Simulation summary

We ran DD-PBE0 on HSE06 geometries on Sn on Si's site next to interstitial Co in diamond cubic Si [Fd-3m] (charge +1, spin 1, about C2v symmetry, nucleus: Si with 3 Si at 2.34 to 2.37 Å, 1 Co at 2.49 Å and 1 Sn at 2.57 Å, 2.49 Å from the atom with the most spin, mean of 2 alike) and found that its net spin on the atom (in its Voronoi cell) is 0.046 electrons.